Simulation summary

Tc on Ga's site in InGaZnO4 in P2/m (Ga and Zn ordered in rows, charge +2, spin 1, about Cs symmetry, nucleus: Tc with 5 O at 1.78 to 2.10 Å, part of the defect and with the most spin) was studied in DD-PBE0 on HSE06 geometries (remark: transition-metal guests' couplings missed their lab check; the orbital term is left out, and may be large), where its isotropic ⁹⁹Tc hyperfine coupling a equals -337 MHz and its axial ⁹⁹Tc hyperfine coupling b (A∥ = a + 2b) equals 65.6 MHz. The technetium interstitial (Tc(i)) in Si (charge -1, spin 1, about Td symmetry, nucleus: Tc with 10 Si at 2.44 to 2.72 Å, part of the defect and with the most spin) was studied in PBEsol on HSE06 geometries (remark: transition-metal guests' couplings missed their lab check; sensitive to the k-mesh; the orbital term is left out, and may be large), where its isotropic ⁹⁹Tc hyperfine coupling a equals -62.2 MHz and its axial ⁹⁹Tc hyperfine coupling b (A∥ = a + 2b) equals 0.00 MHz.